Computed values

ωB97M-V//ωB97X-D3(BJ) run on gaseous GeH2(OH2), name: aquadihydridogermanium finished: Ge 4p character of the excess-electron orbital in the fragmented anion = 100 %, root-mean-square radius of the orbital occupied by the excess electron in the dissociated anion = 2.0 Å
ωB97M-V//ωB97X-D3(BJ) run on gaseous GeH2(NH3), name: amminedihydridogermanium finished: Ge 4p character of the excess-electron orbital in the fragmented anion = 98 %, root-mean-square radius of the orbital occupied by the excess electron in the dissociated anion = 2.0 Å
ωB97M-V//ωB97X-D3(BJ) run on gaseous GeCl2(SMe2), name: dichloro(dimethyl sulfide)germanium finished: Ge 4p character of the excess-electron orbital in the fragmented anion = 85 %, Cl 3p character of the excess-electron orbital in the fragmented anion = 12 %, root-mean-square radius of the orbital occupied by the excess electron in the dissociated anion = 1.9 Å